r²SCAN+rVV10 run on Rb2PtAs2 [Cmcm, No. 63] finished: formation enthalpy = -0.6 eV per atom
r2SCAN run on Tb2Co3Ge5 [Ibam, No. 72], without spin polarization finished: formation enthalpy = -0.5 eV per atom
r²SCAN+rVV10 run on HgCd2Se3 [Cc, No. 9] finished: formation enthalpy = -0.6 eV per atom
r2SCAN run on YCo6P4 [P-6m2, No. 187] finished: formation enthalpy = -0.7 eV per atom
r2SCAN run on Sc3SiS2 [Immm, No. 71] finished: formation enthalpy = -1.7 eV per atom
r²SCAN+rVV10 run on NbRh8 [I4/mmm] finished: formation enthalpy = -0.2 eV per atom
r2SCAN run on BaMnAsF [P4/nmm, No. 129] finished: formation enthalpy = -2.2 eV per atom
HSE06 run on CuGaSeS [Cc, No. 9] finished: formation enthalpy = -0.7 eV per atom
r2SCAN run on CoZn3 [I4/mmm] finished: formation enthalpy = 0.0 eV per atom
r2SCAN run on A15 triniobium germanide [Pm-3n, No. 223] finished: formation enthalpy = -0.3 eV per atom
HSE06+D3 run on Cu2MgSiS4 [I-42m, No. 121] finished: formation enthalpy = -0.9 eV per atom
r2SCAN run on KVTeO6 [P-31c, No. 163] finished: formation enthalpy = -1.8 eV per atom